Relaxed structures from a DFT study of Fe on Ge's site at the 90° Shockley partial in Ge (Fd-3m)

They can include metastable forms and reference structures, such as a clean host or a free molecule. Learned potentials proposed many of the starting structures, and made any amorphous part.

The defect in the dipole's cell (FeGe575, charge +2, net moment 2 μB), relaxed in r2SCAN:
576
Lattice="19.6782 -19.7375 0.0104 21.9969 19.7375 -0.0297 0 0 16.0607" pbc="T T T"
Ge 20.499 -16.854 0.023
Ge 22.785 -16.02 0.018
Ge 15.722 -13.573 0.018
Ge 22.69 -13.558 0.01
Ge 18.042 -12.744 0.016
Ge 24.972 -12.694 0.003
Ge 11.01 -10.3 0.02
Ge 18.014 -10.272 0.01
Ge 20.337 -9.454 0.003
Ge 20.373 -6.986 0.003
Ge 15.731 -6.16 0
Ge 8.617 -6.147 0.012
Ge 36.293 -3.764 0.005
Ge 8.532 -3.67 0.002
Ge 15.836 -3.689 0.001
Ge 22.813 -3.698 -0.005
Ge 3.832 -2.88 0.028
Ge 18.208 -2.878 -0.004
Ge 31.892 -2.831 0.017
Ge 18.531 -0.423 0.005
Ge 38.248 -0.438 0.013
Ge 1.126 0.413 0.045
Ge 35.891 0.35 -0.005
Ge 35.498 2.813 0.02
Ge 7.674 2.917 -0.003
Ge 21.162 2.872 -0.004
Ge 14.362 3.02 0.012
Ge 30.64 3.563 0.042
Ge 23.509 3.698 -0.008
Ge 37.809 3.694 0.004
Ge 16.663 3.768 -0.003
Ge 30.662 6.073 0.019
Ge 16.724 6.207 0.001
Ge 23.619 6.163 -0.004
Ge 33.002 6.93 -0.003
Ge 19.031 7.007 -0.006
Ge 25.96 6.969 -0.001
Ge 25.99 9.441 -0.001
Ge 19.051 9.459 0.001
Ge 14.453 10.27 0.015
Ge 21.356 10.281 -0.006
Ge 28.323 10.254 0.011
Ge 14.42 12.71 0.045
Ge 21.318 12.742 -0.004
Ge 28.296 12.735 0
Ge 16.709 13.531 -0.002
Ge 23.625 13.561 -0.006
Ge 23.523 16.025 -0.003
Ge 18.879 16.838 0.004
Ge 3.492 -0.415 0.091
Ge 7.952 0.448 0.076
Ge 13.929 0.642 0.272
Fe 32.611 -0.616 0.69
Ge 11.607 0.649 1.304
Ge 11.044 3.002 1.84
Ge 12.2 -6.086 1.945
Ge 12.236 -3.581 1.877
Ge 28.987 -0.494 1.922
Ge 24.366 0.402 1.92
Ge 8.718 7.072 1.933
Ge 17.035 -16.852 2.032
Ge 19.334 -16.018 2.031
Ge 19.227 -13.556 2.021
Ge 26.123 -13.523 1.996
Ge 14.51 -12.787 2.026
Ge 21.532 -12.734 2.014
Ge 14.504 -10.292 2.014
Ge 21.499 -10.272 2.008
Ge 28.378 -10.24 1.973
Ge 16.84 -9.46 2.019
Ge 30.693 -9.48 1.99
Ge 9.842 -9.44 2.028
Ge 23.804 -9.44 2.005
Ge 30.68 -7.055 1.991
Ge 16.876 -6.98 2.02
Ge 23.837 -6.984 2.001
Ge 9.847 -6.93 2.015
Ge 19.22 -6.168 2.011
Ge 26.15 -6.17 1.987
Ge 5.036 -3.691 2.04
Ge 19.332 -3.698 2.015
Ge 26.253 -3.716 1.985
Ge 35.208 -2.96 2.045
Ge 21.682 -2.874 1.997
Ge 28.575 -2.93 2.006
Ge 7.359 -2.829 2.047
Ge 14.679 -2.817 1.985
Ge 34.696 -0.566 1.971
Ge 21.988 -0.417 1.981
Ge 17.494 0.423 2.033
Ge 39.356 0.419 2.005
Ge 4.264 2.888 2.019
Ge 17.723 2.883 2.009
Ge 24.673 2.858 1.986
Ge 27.068 3.636 1.98
Ge 34.196 3.554 2.019
Ge 20.045 3.704 2.002
Ge 6.512 3.769 1.981
Ge 13.274 3.899 1.992
Ge 27.138 6.12 1.993
Ge 34.17 6.067 2.006
Ge 20.152 6.165 2.003
Ge 13.3 6.306 2.005
Ge 29.499 6.912 2.037
Ge 15.609 7.042 2.006
Ge 22.472 6.991 2
Ge 29.514 9.419 2.016
Ge 15.609 9.474 2.016
Ge 22.506 9.457 2.004
Ge 17.906 10.285 2.005
Ge 24.828 10.276 2.003
Ge 17.863 12.733 2.007
Ge 24.801 12.745 2.005
Ge 20.155 13.557 2.005
Ge 27.122 13.576 2.007
Ge 20.046 16.012 2.003
Ge 22.331 16.847 2.001
Ge 22.007 19.311 2.01
Ge 32.94 -6.183 2.051
Ge 32.908 -3.714 2.094
Ge 15.18 -0.384 2.083
Ge 4.669 0.433 2.095
Ge 31.781 2.721 2.091
Ge 7.083 -0.358 2.2
Ge 31.349 0.253 2.491
Ge 11.742 -0.358 3.607
Ge 11.132 -2.767 3.911
Ge 25.416 -0.43 3.947
Ge 27.759 0.356 3.882
Ge 35.844 0.389 3.924
Ge 9.89 3.854 3.861
Ge 9.873 6.28 3.918
Ge 20.506 -16.85 4.039
Ge 22.79 -16.013 4.035
Ge 15.732 -13.57 4.029
Ge 22.686 -13.558 4.023
Ge 18.051 -12.744 4.028
Ge 24.976 -12.729 4.014
Ge 11.008 -10.303 4.033
Ge 18.022 -10.275 4.022
Ge 24.937 -10.282 4.009
Ge 20.343 -9.456 4.016
Ge 27.232 -9.464 3.99
Ge 13.336 -9.429 4.012
Ge 20.379 -6.991 4.013
Ge 27.235 -7.035 3.999
Ge 13.352 -6.925 3.988
Ge 29.546 -6.3 4.002
Ge 22.7 -6.163 4.005
Ge 8.687 -6.059 4.034
Ge 15.713 -6.131 4.025
Ge 29.573 -3.895 4.012
Ge 22.814 -3.702 3.999
Ge 15.791 -3.648 4.032
Ge 8.673 -3.537 4.027
Ge 3.805 -2.889 4.038
Ge 18.185 -2.863 4.022
Ge 25.14 -2.884 3.986
Ge 3.472 -0.423 4.044
Ge 38.221 -0.43 3.987
Ge 1.142 0.421 4.024
Ge 20.882 0.414 4.019
Ge 28.195 2.797 4.017
Ge 35.504 2.849 4.01
Ge 14.296 2.909 3.977
Ge 21.174 2.872 4.006
Ge 7.623 3.018 4.015
Ge 16.607 3.714 4.01
Ge 23.523 3.694 3.991
Ge 37.822 3.7 4.006
Ge 16.701 6.171 4.012
Ge 23.63 6.165 4.001
Ge 33.003 6.927 4.018
Ge 19.012 6.984 4.006
Ge 25.975 6.974 3.995
Ge 12.162 7.077 4.006
Ge 19.041 9.44 4.008
Ge 12.151 9.498 4.01
Ge 26.009 9.456 4.004
Ge 14.455 10.283 4.013
Ge 21.346 10.269 4.01
Ge 28.347 10.29 4.013
Ge 14.428 12.721 4.03
Ge 21.31 12.73 4.012
Ge 28.343 12.788 4.008
Ge 16.72 13.528 4.025
Ge 23.615 13.552 4.009
Ge 23.504 16.013 4.007
Ge 18.9 16.847 4.013
Ge 36.328 -3.769 4.052
Ge 18.509 -0.408 4.079
Ge 14.036 0.446 4.061
Ge 30.64 3.539 4.123
Ge 30.659 6.058 4.069
Ge 31.794 -2.977 4.178
Ge 8.047 0.629 4.303
Ge 31.239 -0.642 4.815
Ge 10.359 0.637 5.342
Ge 28.913 -0.642 5.77
Ge 10.924 2.98 5.869
Ge 19.324 -16.027 6.048
Ge 19.221 -13.563 6.04
Ge 26.12 -13.51 6.037
Ge 14.554 -12.738 6.036
Ge 21.527 -12.743 6.033
Ge 14.526 -10.26 6.018
Ge 21.489 -10.281 6.028
Ge 28.384 -10.257 5.994
Ge 23.793 -9.458 6.016
Ge 30.685 -9.459 6.027
Ge 9.84 -9.445 6.041
Ge 16.859 -9.446 6.026
Ge 16.891 -6.975 6.021
Ge 23.815 -7.007 6.017
Ge 30.681 -7.037 6.032
Ge 9.845 -6.94 6.038
Ge 19.232 -6.166 6.018
Ge 26.12 -6.205 6.005
Ge 12.193 -6.092 6.011
Ge 26.182 -3.767 6.008
Ge 5.019 -3.712 6.035
Ge 19.348 -3.701 6.016
Ge 12.222 -3.589 5.986
Ge 28.483 -3.023 5.993
Ge 21.696 -2.873 6.007
Ge 35.18 -2.917 6.041
Ge 7.322 -2.823 6.024
Ge 22.01 -0.419 6.012
Ge 34.925 -0.445 6.002
Ge 24.353 0.416 5.976
Ge 39.376 0.416 5.988
Ge 4.267 2.899 6.034
Ge 17.709 2.876 6.02
Ge 24.651 2.872 6.007
Ge 13.234 3.743 5.992
Ge 20.041 3.696 6.009
Ge 27.024 3.674 5.999
Ge 34.32 3.675 6.045
Ge 6.521 3.79 6.044
Ge 27.12 6.147 6.012
Ge 34.231 6.148 6.024
Ge 13.268 6.191 5.999
Ge 20.15 6.161 6.014
Ge 29.474 6.95 6.042
Ge 8.732 7.046 5.952
Ge 15.571 7.004 6.012
Ge 22.474 6.981 6.009
Ge 22.506 9.447 6.015
Ge 29.504 9.442 6.026
Ge 15.589 9.451 6.021
Ge 17.899 10.248 6.016
Ge 24.828 10.262 6.012
Ge 17.87 12.692 6.017
Ge 24.795 12.732 6.013
Ge 20.153 13.553 6.018
Ge 27.114 13.558 6.015
Ge 20.058 16.015 6.021
Ge 22.345 16.849 6.02
Ge 22.051 19.32 6.009
Ge 17.02 -16.858 6.05
Ge 32.98 -6.257 6.07
Ge 32.959 -3.836 6.124
Ge 14.634 -2.816 6.064
Ge 6.802 -0.385 6.133
Ge 4.497 0.429 6.078
Ge 17.324 0.429 6.087
Ge 32.001 2.798 6.141
Ge 14.898 -0.347 6.199
Ge 32.652 0.397 6.474
Ge 10.227 -0.391 7.623
Ge 27.922 0.349 7.843
Ge 10.854 -2.804 7.919
Ge 25.512 -0.429 7.947
Ge 9.891 3.839 7.91
Ge 22.691 -13.558 8.042
Ge 18.05 -12.738 8.048
Ge 24.973 -12.695 8.035
Ge 18.017 -10.268 8.041
Ge 24.945 -10.249 8.028
Ge 13.344 -9.455 8.028
Ge 20.339 -9.451 8.034
Ge 27.248 -9.433 8
Ge 13.378 -6.966 8.002
Ge 20.372 -6.985 8.033
Ge 27.269 -6.991 8.014
Ge 15.731 -6.159 8.03
Ge 22.695 -6.163 8.024
Ge 29.577 -6.191 8.033
Ge 8.616 -6.146 8.043
Ge 36.325 -3.795 8.021
Ge 8.53 -3.669 8.033
Ge 15.836 -3.688 8.03
Ge 22.804 -3.698 8.025
Ge 29.613 -3.745 8.039
Ge 18.208 -2.877 8.023
Ge 25.134 -2.877 8.011
Ge 18.533 -0.422 8.028
Ge 38.347 -0.434 8.019
Ge 20.87 0.416 8
Ge 36.044 0.379 7.984
Ge 28.209 2.814 7.979
Ge 7.672 2.916 8.028
Ge 21.161 2.872 8.021
Ge 14.362 3.02 8.041
Ge 23.508 3.697 8.014
Ge 37.826 3.706 8.041
Ge 16.663 3.77 8.023
Ge 30.652 6.088 8.041
Ge 16.723 6.211 8.023
Ge 23.618 6.162 8.022
Ge 9.864 6.261 7.962
Ge 32.999 6.936 8.028
Ge 12.165 7.036 8.002
Ge 19.032 7.005 8.023
Ge 25.959 6.968 8.022
Ge 25.989 9.44 8.026
Ge 12.159 9.457 8.006
Ge 19.052 9.455 8.028
Ge 14.461 10.255 8.038
Ge 21.357 10.278 8.023
Ge 28.322 10.252 8.038
Ge 21.319 12.739 8.026
Ge 28.295 12.734 8.029
Ge 16.725 13.506 8.016
Ge 23.627 13.56 8.024
Ge 23.525 16.023 8.028
Ge 18.9 16.833 8.027
Ge 20.502 -16.854 8.058
Ge 22.787 -16.02 8.051
Ge 15.731 -13.564 8.051
Ge 11.008 -10.297 8.052
Ge 3.834 -2.881 8.06
Ge 3.497 -0.416 8.127
Ge 1.136 0.414 8.087
Ge 7.948 0.447 8.109
Ge 35.523 2.819 8.054
Ge 30.621 3.588 8.062
Ge 14.436 12.687 8.067
Ge 31.923 -2.978 8.16
Ge 13.931 0.641 8.301
Ge 32.502 -0.646 8.724
Ge 11.609 0.647 9.334
Ge 34.792 -0.639 9.805
Ge 12.236 -3.58 9.907
Ge 11.045 2.999 9.87
Ge 26.121 -13.528 10.028
Ge 21.531 -12.736 10.046
Ge 14.498 -10.3 10.044
Ge 21.496 -10.274 10.04
Ge 28.374 -10.251 10.004
Ge 16.836 -9.466 10.05
Ge 30.69 -9.498 10.02
Ge 23.8 -9.442 10.036
Ge 30.681 -7.08 10.023
Ge 23.83 -6.986 10.032
Ge 9.846 -6.929 10.047
Ge 19.215 -6.171 10.041
Ge 26.14 -6.17 10.019
Ge 12.2 -6.085 9.976
Ge 19.326 -3.7 10.045
Ge 26.233 -3.715 10.021
Ge 35.222 -3.03 10.048
Ge 21.672 -2.875 10.028
Ge 14.681 -2.816 10.015
Ge 28.791 -0.45 9.964
Ge 21.966 -0.417 10.011
Ge 24.331 0.408 9.954
Ge 17.724 2.887 10.038
Ge 24.66 2.862 10.015
Ge 34.167 3.525 10.045
Ge 27.05 3.648 10.008
Ge 20.048 3.703 10.033
Ge 6.51 3.765 10.013
Ge 13.275 3.896 10.022
Ge 34.156 6.048 10.031
Ge 27.131 6.128 10.023
Ge 20.152 6.165 10.034
Ge 13.302 6.302 10.034
Ge 15.612 7.034 10.035
Ge 22.473 6.989 10.031
Ge 8.716 7.064 9.964
Ge 29.511 9.423 10.046
Ge 15.615 9.463 10.044
Ge 22.505 9.455 10.035
Ge 17.91 10.278 10.035
Ge 24.828 10.273 10.033
Ge 17.869 12.724 10.038
Ge 24.799 12.744 10.037
Ge 20.158 13.553 10.035
Ge 27.121 13.573 10.038
Ge 20.051 16.008 10.035
Ge 22.335 16.844 10.034
Ge 17.038 -16.858 10.069
Ge 19.336 -16.02 10.065
Ge 19.226 -13.559 10.054
Ge 14.499 -12.798 10.055
Ge 9.841 -9.439 10.06
Ge 16.872 -6.984 10.051
Ge 32.971 -6.289 10.108
Ge 5.035 -3.692 10.074
Ge 28.544 -2.914 10.05
Ge 7.358 -2.83 10.079
Ge 15.186 -0.384 10.112
Ge 4.665 0.431 10.135
Ge 17.501 0.425 10.061
Ge 39.36 0.414 10.055
Ge 31.703 2.766 10.137
Ge 4.262 2.885 10.052
Ge 29.492 6.918 10.066
Ge 22.01 19.308 10.054
Ge 32.954 -3.869 10.159
Ge 7.08 -0.359 10.235
Ge 31.079 0.36 10.396
Ge 11.746 -0.358 11.637
Ge 11.133 -2.767 11.941
Ge 35.73 0.335 11.92
Ge 27.655 0.382 11.945
Ge 9.891 3.85 11.891
Ge 9.872 6.274 11.948
Ge 24.973 -12.733 12.045
Ge 24.933 -10.286 12.039
Ge 20.335 -9.464 12.046
Ge 27.227 -9.47 12.018
Ge 13.332 -9.434 12.043
Ge 20.371 -6.997 12.043
Ge 27.228 -7.042 12.026
Ge 13.351 -6.928 12.018
Ge 29.538 -6.312 12.022
Ge 22.69 -6.168 12.036
Ge 29.565 -3.907 12.032
Ge 22.798 -3.707 12.032
Ge 25.117 -2.884 12.019
Ge 25.346 -0.425 11.997
Ge 38.15 -0.443 12.002
Ge 35.472 2.809 12.031
Ge 14.298 2.909 12.008
Ge 21.173 2.872 12.04
Ge 7.623 3.015 12.046
Ge 16.61 3.713 12.042
Ge 23.522 3.695 12.028
Ge 37.796 3.676 12.033
Ge 16.702 6.17 12.046
Ge 23.63 6.165 12.035
Ge 32.994 6.917 12.047
Ge 19.013 6.985 12.04
Ge 25.975 6.975 12.032
Ge 12.162 7.067 12.037
Ge 19.039 9.442 12.045
Ge 12.153 9.486 12.039
Ge 26.008 9.456 12.037
Ge 21.345 10.269 12.043
Ge 28.346 10.288 12.047
Ge 21.307 12.731 12.047
Ge 28.343 12.787 12.041
Ge 23.613 13.551 12.043
Ge 23.5 16.012 12.044
Ge 18.898 16.844 12.041
Ge 20.504 -16.854 12.074
Ge 22.788 -16.017 12.068
Ge 15.716 -13.591 12.058
Ge 22.683 -13.562 12.055
Ge 18.038 -12.757 12.058
Ge 11.005 -10.309 12.062
Ge 18.014 -10.286 12.052
Ge 8.686 -6.059 12.065
Ge 15.711 -6.133 12.056
Ge 36.33 -3.778 12.081
Ge 15.79 -3.649 12.063
Ge 8.673 -3.537 12.058
Ge 3.802 -2.89 12.072
Ge 18.184 -2.863 12.054
Ge 3.462 -0.425 12.085
Ge 18.509 -0.406 12.114
Ge 1.128 0.416 12.073
Ge 14.041 0.446 12.092
Ge 20.882 0.414 12.061
Ge 28.159 2.812 12.052
Ge 30.643 6.073 12.109
Ge 14.468 10.241 12.058
Ge 14.45 12.663 12.083
Ge 16.722 13.518 12.055
Ge 31.797 -3.016 12.164
Ge 30.597 3.566 12.174
Ge 8.05 0.627 12.334
Ge 31.225 -0.658 12.655
Ge 10.362 0.636 13.372
Ge 28.921 -0.65 13.735
Ge 10.925 2.98 13.9
Ge 14.516 -10.276 14.048
Ge 28.381 -10.261 14.021
Ge 23.789 -9.462 14.045
Ge 23.81 -7.011 14.045
Ge 19.227 -6.17 14.049
Ge 26.114 -6.206 14.03
Ge 12.193 -6.093 14.042
Ge 26.175 -3.769 14.029
Ge 19.344 -3.704 14.05
Ge 12.223 -3.59 14.016
Ge 28.474 -3.026 14.006
Ge 21.692 -2.875 14.044
Ge 34.804 -0.483 14.033
Ge 24.345 0.416 14.044
Ge 39.294 0.399 14.027
Ge 24.648 2.872 14.048
Ge 13.235 3.743 14.024
Ge 20.042 3.696 14.043
Ge 13.269 6.19 14.032
Ge 20.15 6.162 14.048
Ge 8.731 7.043 13.982
Ge 22.474 6.981 14.043
Ge 22.505 9.448 14.048
Ge 24.828 10.262 14.046
Ge 24.795 12.732 14.046
Ge 27.114 13.557 14.047
Ge 22 19.317 14.047
Ge 17.002 -16.868 14.077
Ge 19.31 -16.036 14.076
Ge 19.212 -13.572 14.069
Ge 26.119 -13.512 14.067
Ge 14.535 -12.762 14.064
Ge 21.52 -12.749 14.063
Ge 21.485 -10.287 14.057
Ge 16.85 -9.456 14.056
Ge 30.683 -9.469 14.052
Ge 9.84 -9.448 14.071
Ge 16.886 -6.982 14.052
Ge 30.676 -7.048 14.052
Ge 9.846 -6.942 14.068
Ge 32.975 -6.278 14.091
Ge 32.936 -3.857 14.133
Ge 5.019 -3.712 14.066
Ge 35.159 -2.932 14.058
Ge 7.323 -2.824 14.055
Ge 14.634 -2.816 14.095
Ge 22.004 -0.42 14.062
Ge 4.501 0.429 14.109
Ge 17.325 0.429 14.122
Ge 4.268 2.898 14.064
Ge 17.71 2.877 14.054
Ge 34.278 3.624 14.068
Ge 27.021 3.676 14.05
Ge 6.522 3.789 14.074
Ge 27.12 6.148 14.052
Ge 34.209 6.112 14.051
Ge 15.575 6.995 14.053
Ge 29.474 6.951 14.087
Ge 15.592 9.439 14.071
Ge 29.503 9.443 14.063
Ge 17.895 10.255 14.054
Ge 17.861 12.704 14.06
Ge 20.147 13.557 14.053
Ge 20.046 16.019 14.057
Ge 22.334 16.85 14.054
Ge 6.804 -0.386 14.165
Ge 14.899 -0.347 14.232
Ge 31.949 2.734 14.161
Ge 32.48 0.27 14.481
Ge 10.23 -0.391 15.652
Ge 10.856 -2.805 15.949
Ge 28.023 0.322 15.877
Ge 9.892 3.841 15.94
Ge 27.249 -9.43 16.027
Ge 13.378 -6.968 16.032
Ge 27.27 -6.987 16.036
Ge 29.58 -6.191 16.048
Ge 29.633 -3.742 16.037
Ge 25.147 -2.876 16.04
Ge 25.572 -0.434 15.985
Ge 20.867 0.416 16.043
Ge 28.23 2.797 16.016
Ge 9.864 6.264 15.993
Ge 12.164 7.04 16.033
Ge 12.156 9.463 16.038
Ge 24.946 -10.248 16.057
Ge 13.344 -9.457 16.057
Ge 22.698 -6.164 16.054
